Simulation summary

Calculations on orthorhombic Bi$_5$Sr (space group Cmmm) with r²SCAN+rVV10 yield a formation energy of -0.26 eV per atom.
With DFT-r2SCAN, we obtain for Cu2CoGeSe4 (space group I-4) a spacing between the uppermost valence band and the next one of like spin of 0.23 eV.
With r²SCAN+U shifted to the HSE06 gap, we obtain for monoclinic MoSc$_3$K$_3$O$_8$ (space group C2/m) a refractive index n for 589 nm light polarised almost normal to the a–b plane of 1.88, a principal refractive index at 589 nm (8° from a) of 2.03 and a b-axis refractive index at 589 nm of 2.07.
With DFT-r2SCAN, we obtain for monoclinic ReRb$_3$Cs$_2$O$_6$ (space group C2/m) a m*$_{DOS}$ (electrons) of 0.92 mₑ, a conduction band effective density of states N$_c$ at room temperature of 2.2e+19 cm⁻³, an energy difference between the first and second conduction bands of 0.38 eV, a hole effective mass of 8.3 mₑ, a density-of-states mass m$_d$* for holes of 13 mₑ and a VB effective density of states at room temperature of 1.1e+21 cm⁻³.
Calculations on tetragonal PdRhBaSb$_2$ (space group P4/nmm) with DFT-r2SCAN yield a formation energy of -0.81 eV per atom.
With DFT-r2SCAN, we obtain for tetragonal Al$_8$Co$_4$Sr (space group I4/mmm) (remark: metallic, and in good metals electrons carry most of the heat) a bulk-to-shear modulus ratio of 1.36, a longitudinal speed of sound of 6.97 km/s, a v$_t$ of 4.25 km/s, an average acoustic velocity of 4.69 km/s, a T$_{Debye}$ of 570 K and a minimum lattice thermal conductivity κ$_{min}$ of 1.4 W/m-K.
Calculations on rhombohedral Cd$_3$CaCl$_8$ (space group R$\bar{3}$m) with r²SCAN+rVV10 yield an E(VB) − E(VB−1) of 0.00 eV.
With r²SCAN+rVV10, we obtain for PdV2Te6 (space group C2/m) a DOS(E$_F$) of 0.63 per eV per atom.
Calculations on monoclinic Co$_2$Ca$_2$Ge$_2$N (space group C2/m) with DFT-r2SCAN yield a V$_{zz}$(Ca) of -0.87 ×10²¹ V/m², a Ca-site field-gradient asymmetry parameter of 0.61, an absolute value of eQV_zz/h at the calcium nucleus of 0.861 MHz, a frequency of the uppermost Ca NQR line of 0.177 MHz, a V$_{zz}$(Co) of 3.37 ×10²¹ V/m² and a Co-site field-gradient asymmetry parameter of 0.66.
With DFT-r2SCAN, we obtain for rhombohedral Cr$_2$ScGeS$_6$ (space group R3) a V$_{zz}$(Sc) of 0.51 ×10²¹ V/m², a Sc-site field-gradient asymmetry parameter of 0.00, an absolute value of eQV_zz/h at the scandium nucleus of 2.69 MHz, a frequency of the uppermost Sc NQR line of 0.576 MHz, a V$_{zz}$(Ge) of 0.88 ×10²¹ V/m² and a Ge-site field-gradient asymmetry parameter of 0.00.
With r²SCAN+rVV10, we obtain for C4H10CdCl4F6N2 (space group C2/c) a density-of-states mass m$_d$* for holes of 11 mₑ, a VB effective density of states at room temperature of 9.7e+20 cm⁻³ and an E(VB) − E(VB−1) of 0.00 eV.
Calculations on tetragonal BiYOSe$_2$ (space group P4/nmm) with r²SCAN+rVV10 yield an average electron effective mass of 0.20 mₑ.
With r²SCAN+rVV10, we obtain for monoclinic silicon ditelluride (space group P2$_1$/c) an occupation n_3p per Si atom of 2.5, an occupation n_5s per Te atom of 1.8, a tellurium 5s band centre (filled states only, valence band top at zero) of -10.70 eV, an occupation n_5p per Te atom of 4.2 and a tellurium 5p band centre (filled states only, valence band top at zero) of -2.35 eV.
With r²SCAN+rVV10, we obtain for triclinic C$_{16}$H$_{11}$NO$_3$ (space group P$\bar{1}$) an occupation n_2p per C atom of 2.7, a carbon 2p band centre (filled states only, valence band top at zero) of -4.92 eV, an occupation n_1s per H atom of 0.7, a hydrogen 1s band centre (filled states only, valence band top at zero) of -5.94 eV, an occupation n_2p per O atom of 4.5 and an oxygen 2p band centre (filled states only, valence band top at zero) of -3.85 eV.
With DFT-r2SCAN, we obtain for cubic Ir$_4$Eu$_3$Ge$_4$ (space group I$\bar{4}$3m) a C11 of 204 GPa, a C12 of 95.4 GPa and a C44 of 49.6 GPa.
With DFT-r2SCAN, we obtain for orthorhombic GaPd$_{14}$Ni (space group Amm2) an occupation n_4p per Ga atom of 2.1 and an occupied Ga 4p band center relative to the Fermi level of -3.97 eV.
Calculations on monoclinic C$_7$H$_7$ClCuNO (space group P2$_1$/c) with r²SCAN+rVV10 yield a hole effective mass along a of 5.2 mₑ.
Calculations on tetragonal MoScGe (space group P4/nmm) with DFT-r2SCAN (remark: elastically unstable) yield a density of 6.69 g/cm^3.
Calculations on monoclinic HfSrTe$_3$ (space group C2/m) with r²SCAN+rVV10 yield a bulk-to-shear modulus ratio of 1.58, a longitudinal speed of sound of 2.91 km/s, a v$_t$ of 1.71 km/s, an average acoustic velocity of 1.89 km/s, a T$_{Debye}$ of 170 K and a minimum lattice thermal conductivity κ$_{min}$ of 0.32 W/m-K.
Calculations on HfTaCAs (space group P-3m1) with DFT-r2SCAN yield a σ$_{abs}$/V for a small spherical nanoparticle in water at λ = 400–700 nm of 15 μm²/μm³ and a σ$_{abs}$/V for a small spherical nanoparticle in water at λ = 700–1350 nm of 5.0 μm²/μm³.
With DFT-r2SCAN, we obtain for tetragonal GaMoHf$_2$ (space group P4/mmm) a shear modulus of elasticity of 63.6 GPa, a Young modulus of 166 GPa, a lateral contraction ratio ν of 0.30, a density of 11.9 g/cm^3, a bulk modulus of elasticity of 141 GPa and a universal anisotropy index (5G_V/G$_R$ + K$_V$/K$_R$ − 6) of 0.03.
With DFT-r2SCAN, we obtain for cubic AuPd$_5$Se$_8$ (space group F$\bar{4}$3m) a V$_{zz}$(Au) of 0.00 ×10²¹ V/m².
With DFT-r2SCAN, we obtain for trigonal CoMgKH$_6$ (space group P312) a V$_{zz}$(H) of 1.11 ×10²¹ V/m², a H-site field-gradient asymmetry parameter of 0.45, an absolute value of eQV_zz/h at the hydrogen nucleus of 0.077 MHz and a frequency of the uppermost H NQR line of 0.066 MHz.
With r²SCAN+U, we obtain for TmNiO3 (space group P21/c) a bulk modulus B of 203 GPa.